Relaxed structures from a DFT study of these cases:
- the etch step (*GeH)(*Si)2SiH + H2O2(g) → (*GeH)(*Si)SiH(OH) + *Si(OH) (H2O2 breaking the Si-Si back bond) on Si0.5Ge0.5(100)-(2×1), with one H on each dimer atom
- the etch step H2O2(g) → H2O (near the surface, with no covalent bond to it) + O (on a further Ge and its neighbour Si), with the surface's Ge-Si parted (the first reaction of H2O2 near the Si-Si back bond of (*GeH)(*Si)2SiH) on Si0.5Ge0.5(100)-(2×1), with one H on each dimer atom

They can include metastable forms, forms that only their symmetry keeps from distorting, and reference structures, such as a clean host or a free molecule. Many lattices were held, and may come from another functional. Learned potentials proposed many of the starting structures, and made any amorphous part.

A slab (28 Ge, 26 H, 2 O and 28 Si atoms), relaxed in r2SCAN+rVV10 with the first 32 atoms held:
84
Lattice="11.0667 0 0 0 11.0667 0 0 0 25" pbc="T T F"
H 3.598 0.842 6.015
H 9.121 0.841 6.005
H 4.704 1.916 6.021
H 10.257 1.954 6.036
H 0.807 3.582 6.037
H 6.372 3.599 6.016
H 1.93 4.685 6.029
H 7.483 4.721 6.046
H 9.133 6.326 6.044
H 3.584 6.371 6
H 4.724 7.489 6.036
H 10.237 7.505 6.044
H 0.831 9.102 6.049
H 6.342 9.119 6.042
H 1.928 10.234 6.016
H 7.467 10.225 6.018
Ge 2.767 0 6.959
Ge 8.3 0 6.959
Si 0 2.767 6.959
Ge 5.533 2.767 6.959
Ge 2.767 5.533 6.959
Si 8.3 5.533 6.959
Si 0 8.3 6.959
Si 5.533 8.3 6.959
Si 1.383 1.383 8.343
Ge 6.917 1.383 8.343
Si 4.15 4.15 8.343
Ge 9.683 4.15 8.343
Si 1.383 6.917 8.343
Si 6.917 6.917 8.343
Ge 4.15 9.683 8.343
Ge 9.683 9.683 8.343
Si 2.72 2.812 9.676
Si 0.05 5.522 9.717
Ge 5.535 5.53 9.724
Ge 2.748 8.279 9.747
Si 8.265 8.298 9.689
Si 5.546 11.048 9.705
Ge -0.001 0.044 9.767
Ge 8.342 2.729 9.789
Ge 4.127 1.392 10.978
Ge 9.68 6.925 11.022
Si 1.359 4.124 11.146
Si 6.945 4.156 11.051
Si 1.404 9.714 11.073
Ge 6.894 9.659 11.147
Si 9.714 1.38 11.248
Ge 4.151 6.913 11.223
Ge 5.551 2.773 12.366
Si 8.29 5.522 12.353
Ge 11.061 8.377 12.427
Si 2.802 11.051 12.355
Si 0.038 2.747 12.596
Ge 2.709 5.502 12.637
Si 5.547 8.29 12.625
Ge 8.293 11.05 12.631
Si 1.531 1.309 13.81
Si 6.935 6.762 13.812
Si 4.131 9.773 13.826
Ge 4.229 4.078 13.935
Ge 9.635 4.223 13.866
Si 9.592 9.518 13.935
Ge 6.834 1.442 13.958
Ge 1.284 7.015 13.98
Si 5.017 0.448 15.127
Ge 3.309 2.19 15.143
Si 6.047 5.045 15.12
Ge 8.694 7.667 15.117
Ge 7.782 3.317 15.191
Si 10.509 6.038 15.158
Ge 2.39 8.852 15.179
O 10.367 10.32 15.172
Si 0.881 10.766 15.379
H 8.987 10.857 16.355
H 5.317 0.019 16.521
H 5.701 5.499 16.499
H 8.273 8.077 16.548
H 2.833 2.534 16.573
H 8.19 2.993 16.641
H 10.835 5.642 16.559
H 2.904 8.421 16.573
O 8.111 0.077 16.657
H 0.962 0.234 16.765
H 7.791 10.421 17.204

A slab (28 Ge, 26 H, 2 O and 28 Si atoms), relaxed in r2SCAN+rVV10 with the first 32 atoms held:
84
Lattice="11.0667 0 0 0 11.0667 0 0 0 25" pbc="T T F"
H 3.598 0.842 6.015
H 9.121 0.841 6.005
H 4.704 1.916 6.021
H 10.257 1.954 6.036
H 0.807 3.582 6.037
H 6.372 3.599 6.016
H 1.93 4.685 6.029
H 7.483 4.721 6.046
H 9.133 6.326 6.044
H 3.584 6.371 6
H 4.724 7.489 6.036
H 10.237 7.505 6.044
H 0.831 9.102 6.049
H 6.342 9.119 6.042
H 1.928 10.234 6.016
H 7.467 10.225 6.018
Ge 2.767 0 6.959
Ge 8.3 0 6.959
Si 0 2.767 6.959
Ge 5.533 2.767 6.959
Ge 2.767 5.533 6.959
Si 8.3 5.533 6.959
Si 0 8.3 6.959
Si 5.533 8.3 6.959
Si 1.383 1.383 8.343
Ge 6.917 1.383 8.343
Si 4.15 4.15 8.343
Ge 9.683 4.15 8.343
Si 1.383 6.917 8.343
Si 6.917 6.917 8.343
Ge 4.15 9.683 8.343
Ge 9.683 9.683 8.343
Si 2.723 2.807 9.673
Si 0.055 5.511 9.704
Ge 5.537 5.531 9.725
Ge 2.755 8.278 9.746
Si 8.256 8.302 9.689
Si 5.549 11.048 9.719
Ge 11.065 0.045 9.765
Ge 8.334 2.739 9.793
Ge 4.118 1.388 10.991
Ge 9.666 6.898 10.988
Si 1.366 4.123 11.135
Si 6.935 4.161 11.07
Si 1.398 9.701 11.065
Si 9.715 1.395 11.24
Ge 4.166 6.919 11.227
Ge 6.907 9.669 11.176
Ge 5.541 2.77 12.381
Si 8.278 5.542 12.364
Ge 11.046 8.328 12.371
Si 2.77 11.055 12.363
Si 0.035 2.762 12.584
Ge 2.73 5.487 12.617
Si 5.539 8.308 12.651
Ge 8.335 11.062 12.656
Si 1.463 1.291 13.826
Si 6.984 6.835 13.848
Si 4.088 9.781 13.845
Ge 9.626 4.23 13.862
Ge 1.284 6.98 13.927
Si 9.775 9.61 13.931
Ge 6.827 1.435 13.967
Ge 4.223 4.075 13.959
Si 4.995 0.447 15.139
Si 6.062 5.084 15.125
Si 10.531 6.036 15.143
Ge 8.805 7.767 15.121
Ge 2.276 8.864 15.128
Si 0.523 10.585 15.062
Ge 3.26 2.174 15.164
Ge 7.772 3.328 15.187
H 5.338 0.022 16.525
O 8.295 0.013 16.481
H 5.716 5.508 16.513
H 10.872 5.647 16.542
H 0.178 11.007 16.461
H 9.233 0.223 16.625
H 2.814 2.522 16.603
H 8.19 3.016 16.64
H 8.365 8.084 16.578
H 2.664 8.528 16.586
H 7.939 9.575 17.556
O 7.942 10.523 17.775

A slab (28 Ge, 26 H, 2 O and 28 Si atoms), relaxed in r2SCAN+rVV10 with the first 32 atoms held:
84
Lattice="11.0667 0 0 0 11.0667 0 0 0 25" pbc="T T F"
H 3.598 0.842 6.015
H 9.121 0.841 6.005
H 4.704 1.916 6.021
H 10.257 1.954 6.036
H 0.807 3.582 6.037
H 6.372 3.599 6.016
H 1.93 4.685 6.029
H 7.483 4.721 6.046
H 9.133 6.326 6.044
H 3.584 6.371 6
H 4.724 7.489 6.036
H 10.237 7.505 6.044
H 0.831 9.102 6.049
H 6.342 9.119 6.042
H 1.928 10.234 6.016
H 7.467 10.225 6.018
Ge 2.767 0 6.959
Ge 8.3 0 6.959
Si 0 2.767 6.959
Ge 5.533 2.767 6.959
Ge 2.767 5.533 6.959
Si 8.3 5.533 6.959
Si 0 8.3 6.959
Si 5.533 8.3 6.959
Si 1.383 1.383 8.343
Ge 6.917 1.383 8.343
Si 4.15 4.15 8.343
Ge 9.683 4.15 8.343
Si 1.383 6.917 8.343
Si 6.917 6.917 8.343
Ge 4.15 9.683 8.343
Ge 9.683 9.683 8.343
Ge 11.055 0.063 9.746
Si 2.737 2.801 9.683
Si 0.073 5.504 9.709
Ge 5.544 5.515 9.737
Si 8.242 8.312 9.671
Si 5.54 11.053 9.719
Ge 8.328 2.75 9.794
Ge 2.76 8.253 9.762
Ge 4.161 1.416 11.026
Ge 9.609 6.887 10.983
Si 1.377 4.116 11.149
Si 6.912 4.122 11.11
Si 1.407 9.765 11.062
Si 9.729 1.413 11.224
Ge 4.179 6.905 11.247
Ge 6.894 9.657 11.159
Ge 0.115 8.196 12.252
Si 2.793 0.016 12.377
Si 8.26 5.52 12.382
Ge 5.691 2.62 12.493
Si 0.045 2.762 12.6
Ge 2.771 5.448 12.628
Ge 8.416 10.984 12.557
Si 5.547 8.301 12.666
Si 1.469 1.288 13.846
Si 4.094 9.788 13.844
Ge 9.626 4.229 13.869
Si 7.001 6.836 13.871
Ge 4.301 4.012 13.955
Ge 1.302 6.977 13.975
Ge 7.109 1.171 14.356
Si 9.33 10.085 14.652
Si 6.09 5.068 15.145
Si 10.504 6.061 15.14
Ge 2.257 8.907 15.122
Si 4.991 0.405 15.216
Ge 3.283 2.16 15.18
Ge 8.777 7.785 15.206
Si 0.524 10.641 15.171
Ge 7.824 3.334 15.277
O 8.331 0.005 15.496
H 5.724 5.51 16.522
H 10.888 5.664 16.525
H 0.484 0.056 16.585
H 2.826 2.509 16.614
H 2.657 8.527 16.565
H 5.138 10.952 16.604
H 8.341 3.191 16.722
H 8.262 7.841 16.669
H 7.929 0.493 17.201
O 7.569 0.937 17.992
H 7.228 0.224 18.538

A slab (28 Ge, 26 H, 2 O and 28 Si atoms), relaxed in r2SCAN+rVV10 with the first 32 atoms held:
84
Lattice="11.0667 0 0 0 11.0667 0 0 0 25" pbc="T T F"
H 3.598 0.842 6.015
H 9.121 0.841 6.005
H 4.704 1.916 6.021
H 10.257 1.954 6.036
H 0.807 3.582 6.037
H 6.372 3.599 6.016
H 1.93 4.685 6.029
H 7.483 4.721 6.046
H 9.133 6.326 6.044
H 3.584 6.371 6
H 4.724 7.489 6.036
H 10.237 7.505 6.044
H 0.831 9.102 6.049
H 6.342 9.119 6.042
H 1.928 10.234 6.016
H 7.467 10.225 6.018
Ge 2.767 0 6.959
Ge 8.3 0 6.959
Si 0 2.767 6.959
Ge 5.533 2.767 6.959
Ge 2.767 5.533 6.959
Si 8.3 5.533 6.959
Si 0 8.3 6.959
Si 5.533 8.3 6.959
Si 1.383 1.383 8.343
Ge 6.917 1.383 8.343
Si 4.15 4.15 8.343
Ge 9.683 4.15 8.343
Si 1.383 6.917 8.343
Si 6.917 6.917 8.343
Ge 4.15 9.683 8.343
Ge 9.683 9.683 8.343
Si 2.723 2.807 9.674
Si 0.055 5.509 9.705
Ge 5.532 5.534 9.728
Ge 2.753 8.28 9.747
Si 8.258 8.3 9.688
Si 5.548 11.047 9.719
Ge -0.001 0.046 9.766
Ge 8.334 2.742 9.793
Ge 4.113 1.383 10.994
Ge 9.667 6.897 10.989
Si 1.366 4.12 11.139
Si 6.936 4.165 11.07
Si 1.399 9.706 11.068
Si 9.722 1.404 11.239
Ge 4.159 6.92 11.231
Ge 6.907 9.666 11.172
Ge 5.534 2.775 12.373
Si 8.276 5.548 12.367
Ge 11.055 8.321 12.369
Si 2.761 11.062 12.377
Si 0.042 2.762 12.599
Ge 2.725 5.485 12.623
Si 5.536 8.309 12.648
Ge 8.346 11.059 12.639
Si 4.085 9.778 13.844
Si 1.46 1.294 13.857
Ge 6.826 1.426 13.939
Ge 9.639 4.248 13.863
Si 6.986 6.845 13.85
Ge 1.286 6.979 13.94
Si 9.779 9.605 13.917
Ge 4.219 4.07 13.961
Si 4.995 0.45 15.127
Ge 7.758 3.335 15.148
Si 6.052 5.093 15.119
Ge 8.793 7.788 15.135
Ge 2.274 8.867 15.132
Si 0.515 10.577 15.068
Ge 3.263 2.177 15.182
Si 10.521 6.059 15.16
O 11.052 2.75 16.436
H 5.361 0.023 16.509
H 5.723 5.495 16.518
H 0.156 10.918 16.482
H 2.855 2.522 16.627
H 10.111 2.929 16.601
H 8.161 3.001 16.616
H 10.85 5.678 16.562
H 8.358 8.171 16.567
H 2.669 8.534 16.589
H 0.476 1.298 17.529
O 0.392 2.245 17.736

A slab (28 Ge, 26 H, 2 O and 28 Si atoms), relaxed in r2SCAN+rVV10 with the first 32 atoms held:
84
Lattice="11.0667 0 0 0 11.0667 0 0 0 25" pbc="T T F"
H 3.598 0.842 6.015
H 9.121 0.841 6.005
H 4.704 1.916 6.021
H 10.257 1.954 6.036
H 0.807 3.582 6.037
H 6.372 3.599 6.016
H 1.93 4.685 6.029
H 7.483 4.721 6.046
H 9.133 6.326 6.044
H 3.584 6.371 6
H 4.724 7.489 6.036
H 10.237 7.505 6.044
H 0.831 9.102 6.049
H 6.342 9.119 6.042
H 1.928 10.234 6.016
H 7.467 10.225 6.018
Ge 2.767 0 6.959
Ge 8.3 0 6.959
Si 0 2.767 6.959
Ge 5.533 2.767 6.959
Ge 2.767 5.533 6.959
Si 8.3 5.533 6.959
Si 0 8.3 6.959
Si 5.533 8.3 6.959
Si 1.383 1.383 8.343
Ge 6.917 1.383 8.343
Si 4.15 4.15 8.343
Ge 9.683 4.15 8.343
Si 1.383 6.917 8.343
Si 6.917 6.917 8.343
Ge 4.15 9.683 8.343
Ge 9.683 9.683 8.343
Si 2.724 2.807 9.673
Si 0.054 5.511 9.705
Ge 5.535 5.532 9.728
Ge 2.754 8.279 9.746
Si 8.257 8.302 9.689
Si 5.549 11.048 9.719
Ge 11.064 0.046 9.766
Ge 8.333 2.741 9.794
Ge 4.117 1.386 10.993
Ge 9.666 6.898 10.989
Si 1.367 4.123 11.135
Si 6.933 4.162 11.072
Si 1.397 9.703 11.065
Si 9.713 1.395 11.241
Ge 4.164 6.921 11.229
Ge 6.908 9.669 11.176
Ge 5.541 2.767 12.382
Si 8.277 5.545 12.365
Ge 11.053 8.323 12.372
Si 2.769 11.055 12.366
Si 0.038 2.759 12.583
Ge 2.73 5.485 12.619
Si 5.54 8.31 12.65
Ge 8.34 11.058 12.656
Si 1.462 1.29 13.829
Si 4.088 9.781 13.846
Ge 9.639 4.239 13.857
Si 6.99 6.844 13.851
Ge 1.288 6.978 13.935
Si 9.777 9.601 13.928
Ge 6.827 1.425 13.965
Ge 4.224 4.074 13.957
Si 4.993 0.445 15.143
Si 6.058 5.093 15.119
Si 10.526 6.047 15.149
Ge 8.797 7.777 15.144
Ge 2.279 8.864 15.131
Si 0.524 10.581 15.064
Ge 3.261 2.175 15.164
Ge 7.768 3.337 15.156
H 5.333 0.023 16.53
O 8.348 0.046 16.496
H 5.723 5.5 16.516
H 10.867 5.641 16.544
H 0.191 10.987 16.47
H 2.814 2.527 16.601
H 8.186 3.058 16.629
H 8.369 8.135 16.58
H 2.67 8.535 16.589
H 9.286 10.958 16.696
H 7.832 1.524 17.544
O 7.879 0.577 17.764

A slab (28 Ge, 26 H, 2 O and 28 Si atoms), relaxed in r2SCAN+rVV10 with the first 32 atoms held:
84
Lattice="11.0667 0 0 0 11.0667 0 0 0 25" pbc="T T F"
H 3.598 0.842 6.015
H 9.121 0.841 6.005
H 4.704 1.916 6.021
H 10.257 1.954 6.036
H 0.807 3.582 6.037
H 6.372 3.599 6.016
H 1.93 4.685 6.029
H 7.483 4.721 6.046
H 9.133 6.326 6.044
H 3.584 6.371 6
H 4.724 7.489 6.036
H 10.237 7.505 6.044
H 0.831 9.102 6.049
H 6.342 9.119 6.042
H 1.928 10.234 6.016
H 7.467 10.225 6.018
Ge 2.767 0 6.959
Ge 8.3 0 6.959
Si 0 2.767 6.959
Ge 5.533 2.767 6.959
Ge 2.767 5.533 6.959
Si 8.3 5.533 6.959
Si 0 8.3 6.959
Si 5.533 8.3 6.959
Si 1.383 1.383 8.343
Ge 6.917 1.383 8.343
Si 4.15 4.15 8.343
Ge 9.683 4.15 8.343
Si 1.383 6.917 8.343
Si 6.917 6.917 8.343
Ge 4.15 9.683 8.343
Ge 9.683 9.683 8.343
Si 2.724 2.808 9.674
Si 0.055 5.511 9.706
Ge 5.531 5.535 9.727
Ge 2.753 8.279 9.746
Si 8.259 8.299 9.69
Si 5.55 11.046 9.718
Ge 11.065 0.045 9.765
Ge 8.333 2.741 9.792
Ge 4.116 1.383 10.99
Ge 9.668 6.899 10.994
Si 1.368 4.125 11.138
Si 6.933 4.164 11.067
Si 1.398 9.703 11.066
Si 9.717 1.398 11.236
Ge 4.16 6.921 11.23
Ge 6.909 9.664 11.175
Ge 5.534 2.774 12.373
Si 8.278 5.542 12.364
Ge 11.059 8.323 12.378
Si 2.769 11.054 12.367
Si 0.039 2.761 12.584
Ge 2.725 5.493 12.626
Ge 8.344 11.057 12.647
Si 5.534 8.31 12.651
Si 1.455 1.282 13.828
Si 6.978 6.833 13.847
Si 4.077 9.773 13.85
Ge 6.828 1.435 13.944
Ge 9.635 4.236 13.858
Si 9.79 9.613 13.93
Ge 4.222 4.076 13.959
Ge 1.291 6.988 13.953
Si 4.992 0.451 15.121
Si 6.064 5.077 15.125
Ge 8.802 7.767 15.111
Si 0.516 10.594 15.095
Ge 3.254 2.175 15.157
Ge 7.779 3.323 15.172
Si 10.531 6.037 15.154
Ge 2.271 8.877 15.158
H 5.34 0.038 16.512
H 5.724 5.495 16.517
H 0.161 11.037 16.474
H 2.824 2.516 16.602
H 8.188 2.985 16.625
H 10.847 5.633 16.552
H 8.362 8.138 16.558
H 2.698 8.539 16.601
H 10.085 8.413 17.593
O 11.045 8.523 17.696
O 0.283 7.398 18.569
H 0.53 7.874 19.374

A slab (28 Ge, 26 H, 2 O and 28 Si atoms), relaxed in r2SCAN+rVV10 with the first 32 atoms held:
84
Lattice="11.0667 0 0 0 11.0667 0 0 0 25" pbc="T T F"
H 3.598 0.842 6.015
H 9.121 0.841 6.005
H 4.704 1.916 6.021
H 10.257 1.954 6.036
H 0.807 3.582 6.037
H 6.372 3.599 6.016
H 1.93 4.685 6.029
H 7.483 4.721 6.046
H 9.133 6.326 6.044
H 3.584 6.371 6
H 4.724 7.489 6.036
H 10.237 7.505 6.044
H 0.831 9.102 6.049
H 6.342 9.119 6.042
H 1.928 10.234 6.016
H 7.467 10.225 6.018
Ge 2.767 0 6.959
Ge 8.3 0 6.959
Si 0 2.767 6.959
Ge 5.533 2.767 6.959
Ge 2.767 5.533 6.959
Si 8.3 5.533 6.959
Si 0 8.3 6.959
Si 5.533 8.3 6.959
Si 1.383 1.383 8.343
Ge 6.917 1.383 8.343
Si 4.15 4.15 8.343
Ge 9.683 4.15 8.343
Si 1.383 6.917 8.343
Si 6.917 6.917 8.343
Ge 4.15 9.683 8.343
Ge 9.683 9.683 8.343
Si 2.724 2.807 9.674
Si 0.055 5.511 9.705
Ge 5.533 5.534 9.728
Ge 2.754 8.279 9.746
Si 8.257 8.301 9.69
Si 5.55 11.047 9.719
Ge 11.064 0.045 9.765
Ge 8.332 2.741 9.793
Ge 4.118 1.386 10.993
Ge 9.666 6.898 10.99
Si 1.367 4.123 11.135
Si 6.932 4.163 11.069
Si 1.397 9.703 11.064
Si 9.712 1.394 11.239
Ge 4.162 6.921 11.231
Ge 6.908 9.667 11.177
Ge 5.54 2.771 12.38
Si 8.278 5.541 12.363
Ge 11.049 8.328 12.373
Si 2.77 11.053 12.364
Si 0.037 2.758 12.58
Ge 2.729 5.487 12.621
Si 5.537 8.311 12.652
Ge 8.335 11.061 12.656
Si 1.462 1.288 13.823
Si 6.983 6.834 13.847
Si 4.088 9.783 13.85
Ge 9.629 4.227 13.856
Ge 1.289 6.983 13.933
Si 9.778 9.611 13.933
Ge 6.824 1.434 13.962
Ge 4.223 4.075 13.959
Si 4.996 0.451 15.141
Si 6.063 5.082 15.125
Si 10.535 6.03 15.14
Ge 8.81 7.761 15.115
Ge 2.276 8.869 15.135
Si 0.522 10.587 15.068
Ge 3.258 2.173 15.16
Ge 7.773 3.327 15.179
H 5.337 0.033 16.528
O 8.268 0.052 16.466
H 5.722 5.504 16.515
H 10.867 5.63 16.539
H 0.181 11.011 16.466
H 9.187 0.334 16.605
H 2.808 2.519 16.598
H 8.189 3.018 16.634
H 8.377 8.076 16.575
H 2.667 8.536 16.593
H 8.036 9.569 17.512
O 7.976 10.51 17.752

A slab (28 Ge, 26 H, 2 O and 28 Si atoms), relaxed in r2SCAN+rVV10 with the first 32 atoms held:
84
Lattice="11.0667 0 0 0 11.0667 0 0 0 25" pbc="T T F"
H 3.598 0.842 6.015
H 9.121 0.841 6.005
H 4.704 1.916 6.021
H 10.257 1.954 6.036
H 0.807 3.582 6.037
H 6.372 3.599 6.016
H 1.93 4.685 6.029
H 7.483 4.721 6.046
H 9.133 6.326 6.044
H 3.584 6.371 6
H 4.724 7.489 6.036
H 10.237 7.505 6.044
H 0.831 9.102 6.049
H 6.342 9.119 6.042
H 1.928 10.234 6.016
H 7.467 10.225 6.018
Ge 2.767 0 6.959
Ge 8.3 0 6.959
Si 0 2.767 6.959
Ge 5.533 2.767 6.959
Ge 2.767 5.533 6.959
Si 8.3 5.533 6.959
Si 0 8.3 6.959
Si 5.533 8.3 6.959
Si 1.383 1.383 8.343
Ge 6.917 1.383 8.343
Si 4.15 4.15 8.343
Ge 9.683 4.15 8.343
Si 1.383 6.917 8.343
Si 6.917 6.917 8.343
Ge 4.15 9.683 8.343
Ge 9.683 9.683 8.343
Si 2.731 2.799 9.663
Si 0.041 5.545 9.683
Ge 5.53 5.535 9.723
Si 8.257 8.305 9.699
Si 5.554 11.044 9.742
Ge 11.066 0.039 9.767
Ge 8.344 2.717 9.791
Ge 2.743 8.283 9.751
Ge 4.088 1.365 11.017
Si 6.934 4.143 11.039
Ge 9.666 6.912 11.011
Si 1.388 4.178 11.055
Si 1.368 9.686 11.085
Ge 4.164 6.936 11.222
Ge 6.943 9.676 11.217
Si 9.738 1.386 11.254
Si 8.258 5.526 12.336
Ge 5.556 2.746 12.359
Ge 11.06 8.307 12.44
Si 2.71 11.035 12.41
Si 0.063 2.858 12.471
Ge 2.745 5.473 12.591
Si 5.523 8.321 12.655
Ge 8.418 11.031 12.739
Si 1.501 1.492 13.746
Ge 9.625 4.217 13.813
Si 6.928 6.782 13.806
Ge 4.261 4.08 13.922
Si 4.051 9.771 13.876
Ge 6.836 1.411 13.951
Ge 1.31 6.915 13.95
Si 9.779 9.484 14.078
O 0.39 0.769 14.77
Si 4.984 0.457 15.131
Ge 3.301 2.224 15.133
Si 6.065 5.055 15.11
Si 10.507 5.987 15.133
Ge 8.703 7.638 15.112
Ge 7.784 3.307 15.155
Ge 2.392 8.699 15.235
H 0.294 1.16 15.652
Si 0.263 9.667 15.877
H 5.325 0.056 16.528
H 5.715 5.483 16.496
H 10.833 5.558 16.524
H 3.036 8.109 16.517
H 2.802 2.577 16.554
H 8.222 2.984 16.604
H 8.278 7.988 16.557
H 10.944 8.483 16.731
O 0.192 10.892 17.023
H 0.002 10.566 17.907

A slab (28 Ge, 26 H, 2 O and 28 Si atoms), relaxed in r2SCAN+rVV10 with the first 32 atoms held:
84
Lattice="11.0667 0 0 0 11.0667 0 0 0 25" pbc="T T F"
H 3.598 0.842 6.015
H 9.121 0.841 6.005
H 4.704 1.916 6.021
H 10.257 1.954 6.036
H 0.807 3.582 6.037
H 6.372 3.599 6.016
H 1.93 4.685 6.029
H 7.483 4.721 6.046
H 9.133 6.326 6.044
H 3.584 6.371 6
H 4.724 7.489 6.036
H 10.237 7.505 6.044
H 0.831 9.102 6.049
H 6.342 9.119 6.042
H 1.928 10.234 6.016
H 7.467 10.225 6.018
Ge 2.767 0 6.959
Ge 8.3 0 6.959
Si 0 2.767 6.959
Ge 5.533 2.767 6.959
Ge 2.767 5.533 6.959
Si 8.3 5.533 6.959
Si 0 8.3 6.959
Si 5.533 8.3 6.959
Si 1.383 1.383 8.343
Ge 6.917 1.383 8.343
Si 4.15 4.15 8.343
Ge 9.683 4.15 8.343
Si 1.383 6.917 8.343
Si 6.917 6.917 8.343
Ge 4.15 9.683 8.343
Ge 9.683 9.683 8.343
Si 2.735 2.793 9.661
Si 0.038 5.55 9.679
Ge 5.529 5.536 9.721
Si 8.26 8.304 9.699
Si 5.55 11.046 9.749
Ge 0.001 0.036 9.766
Ge 8.342 2.719 9.791
Ge 2.743 8.285 9.752
Ge 4.074 1.356 11.033
Si 6.93 4.143 11.038
Si 1.397 4.186 11.036
Ge 9.667 6.913 11.015
Si 1.369 9.686 11.089
Si 9.74 1.386 11.249
Ge 4.167 6.938 11.222
Ge 6.944 9.669 11.217
Si 8.251 5.531 12.334
Ge 5.556 2.74 12.355
Si 0.063 2.88 12.443
Ge 0.005 8.299 12.443
Si 2.677 11.04 12.44
Ge 2.751 5.465 12.583
Si 5.52 8.325 12.661
Ge 8.426 11.024 12.746
Si 1.475 1.541 13.771
Ge 9.621 4.221 13.801
Si 6.932 6.789 13.812
Ge 4.264 4.072 13.918
Ge 1.323 6.898 13.949
Si 4.041 9.768 13.881
Ge 6.834 1.407 13.953
Si 9.82 9.475 14.101
H 10.508 0.975 14.614
O 0.357 1.04 14.921
Si 4.98 0.453 15.135
Ge 3.3 2.222 15.147
Si 6.066 5.056 15.11
Si 10.513 5.976 15.13
Ge 8.712 7.635 15.123
Ge 7.786 3.308 15.153
Ge 2.422 8.653 15.251
Si 0.292 9.567 15.978
H 5.323 0.057 16.531
H 5.715 5.475 16.497
H 10.836 5.535 16.517
H 3.104 8.026 16.493
H 2.823 2.593 16.568
H 8.234 2.984 16.597
H 8.291 7.981 16.567
H 10.939 8.353 16.741
H 0.372 0.533 16.808
O 0.225 10.711 17.153
